First-principles data

RuGe2 (C2/m) was studied in r2SCAN meta-GGA, where its intensity reflection coefficient at 450 nm equals 50 %, its intensity reflection coefficient at 550 nm equals 49 %, its intensity reflection coefficient at 633 nm equals 50 % and its intensity reflection coefficient at 650 nm equals 50 %.
LiYPt2Ge2 (P-3m1) was studied in r2SCAN meta-GGA, where its intensity reflection coefficient at 450 nm equals 37 %, its intensity reflection coefficient at 550 nm equals 53 %, its intensity reflection coefficient at 633 nm equals 65 % and its intensity reflection coefficient at 650 nm equals 66 %.
Ba₂Pt₆GaAl (R3̄m, No. 166) was studied in r2SCAN meta-GGA, where its intensity reflection coefficient at 450 nm equals 52 %, its intensity reflection coefficient at 550 nm equals 51 %, its intensity reflection coefficient at 633 nm equals 53 % and its intensity reflection coefficient at 650 nm equals 53 %.
TiNiP (P6̄2m, No. 189) was studied in r2SCAN meta-GGA, where its intensity reflection coefficient at 450 nm equals 51 %, its intensity reflection coefficient at 550 nm equals 46 %, its intensity reflection coefficient at 633 nm equals 46 % and its intensity reflection coefficient at 650 nm equals 45 %.
Within r2SCAN meta-GGA, Ca₄CuGa (I422, No. 97) is found to have an intensity reflection coefficient at 450 nm of 59 %, an intensity reflection coefficient at 550 nm of 75 %, an intensity reflection coefficient at 633 nm of 74 % and an intensity reflection coefficient at 650 nm of 73 %.
Within r2SCAN meta-GGA, Co₅Ir (P6̄2m, No. 189) is found to have an intensity reflection coefficient at 450 nm of 66 %, an intensity reflection coefficient at 550 nm of 68 %, an intensity reflection coefficient at 633 nm of 66 % and an intensity reflection coefficient at 650 nm of 66 %.
Within r2SCAN meta-GGA, VCo₂Al₃ (P4/mmm, No. 123) is found to have an intensity reflection coefficient at 450 nm of 51 %, an intensity reflection coefficient at 550 nm of 57 %, an intensity reflection coefficient at 633 nm of 58 % and an intensity reflection coefficient at 650 nm of 58 %.
Within r2SCAN meta-GGA, La₃RuCu (C2/m, No. 12) is found to have an intensity reflection coefficient at 450 nm of 57 %, an intensity reflection coefficient at 550 nm of 59 %, an intensity reflection coefficient at 633 nm of 58 % and an intensity reflection coefficient at 650 nm of 58 %.
Sr₂Pd₆AlSi (C2/m, No. 12) was studied in r2SCAN meta-GGA, where its intensity reflection coefficient at 450 nm equals 54 %, its intensity reflection coefficient at 550 nm equals 49 %, its intensity reflection coefficient at 633 nm equals 50 % and its intensity reflection coefficient at 650 nm equals 51 %.
Within r2SCAN meta-GGA, Sr₂PdPtN₂ (Pmmm, No. 47) is found to have an intensity reflection coefficient at 450 nm of 24 %, an intensity reflection coefficient at 550 nm of 27 %, an intensity reflection coefficient at 633 nm of 34 % and an intensity reflection coefficient at 650 nm of 38 %.
Within r2SCAN meta-GGA, Hf₆MoSb₂ (P6̄2m, No. 189) is found to have an intensity reflection coefficient at 450 nm of 51 %, an intensity reflection coefficient at 550 nm of 52 %, an intensity reflection coefficient at 633 nm of 52 % and an intensity reflection coefficient at 650 nm of 53 %.
Within r2SCAN meta-GGA, Zr₆CoSb₂ (P6̄2m, No. 189) is found to have an intensity reflection coefficient at 450 nm of 45 %, an intensity reflection coefficient at 550 nm of 53 %, an intensity reflection coefficient at 633 nm of 52 % and an intensity reflection coefficient at 650 nm of 52 %.
Pd₅Cu₂Ag₂ (P1̄, No. 2) was studied in r2SCAN meta-GGA, where its intensity reflection coefficient at 450 nm equals 55 %, its intensity reflection coefficient at 550 nm equals 60 %, its intensity reflection coefficient at 633 nm equals 63 % and its intensity reflection coefficient at 650 nm equals 64 %.
Within r2SCAN meta-GGA, LaPtAu (C2/m, No. 12) is found to have an intensity reflection coefficient at 450 nm of 47 %, an intensity reflection coefficient at 550 nm of 45 %, an intensity reflection coefficient at 633 nm of 43 % and an intensity reflection coefficient at 650 nm of 43 %.
SmCoSi2 (Cmcm) was studied in r2SCAN meta-GGA, where its intensity reflection coefficient at 450 nm equals 40 %, its intensity reflection coefficient at 550 nm equals 41 %, its intensity reflection coefficient at 633 nm equals 41 % and its intensity reflection coefficient at 650 nm equals 43 %.
Within r2SCAN meta-GGA, ScPtCu₂ (Pmmn, No. 59) is found to have an intensity reflection coefficient at 450 nm of 52 %, an intensity reflection coefficient at 550 nm of 47 %, an intensity reflection coefficient at 633 nm of 46 % and an intensity reflection coefficient at 650 nm of 45 %.
Within r2SCAN meta-GGA, Ba₃Ga₅ (Cmcm, No. 63) is found to have an intensity reflection coefficient at 450 nm of 51 %, an intensity reflection coefficient at 550 nm of 46 %, an intensity reflection coefficient at 633 nm of 48 % and an intensity reflection coefficient at 650 nm of 48 %.
Within r2SCAN meta-GGA, Y₅Ir₄Ag (P4/mmm, No. 123) is found to have an intensity reflection coefficient at 450 nm of 35 %, an intensity reflection coefficient at 550 nm of 49 %, an intensity reflection coefficient at 633 nm of 67 % and an intensity reflection coefficient at 650 nm of 69 %.
Within r2SCAN meta-GGA, Nb3Mo2Au (P4/mmm) is found to have an intensity reflection coefficient at 450 nm of 54 %, an intensity reflection coefficient at 550 nm of 62 %, an intensity reflection coefficient at 633 nm of 65 % and an intensity reflection coefficient at 650 nm of 66 %.
Within r²SCAN+rVV10, Y₃TeSe₂ (P3̄m1, No. 164) is found to have an intensity reflection coefficient at 450 nm of 10 %, an intensity reflection coefficient at 550 nm of 48 %, an intensity reflection coefficient at 633 nm of 65 % and an intensity reflection coefficient at 650 nm of 68 %.
Y₆PTe₃Se₂ (C2/m, No. 12) was studied in r²SCAN+rVV10, where its intensity reflection coefficient at 450 nm equals 19 %, its intensity reflection coefficient at 550 nm equals 26 %, its intensity reflection coefficient at 633 nm equals 40 % and its intensity reflection coefficient at 650 nm equals 44 %.
Sr₂Pd₄PtGe₃ (P4̄m2, No. 115) was studied in r2SCAN meta-GGA, where its intensity reflection coefficient at 450 nm equals 48 %, its intensity reflection coefficient at 550 nm equals 60 %, its intensity reflection coefficient at 633 nm equals 59 % and its intensity reflection coefficient at 650 nm equals 60 %.
TiPd₂Cu (I4/mmm, No. 139) was studied in r2SCAN meta-GGA, where its intensity reflection coefficient at 450 nm equals 53 %, its intensity reflection coefficient at 550 nm equals 54 %, its intensity reflection coefficient at 633 nm equals 58 % and its intensity reflection coefficient at 650 nm equals 59 %.
Ti₂GaC (R3̄m, No. 166) was studied in r2SCAN meta-GGA, where its intensity reflection coefficient at 450 nm equals 48 %, its intensity reflection coefficient at 550 nm equals 51 %, its intensity reflection coefficient at 633 nm equals 54 % and its intensity reflection coefficient at 650 nm equals 54 %.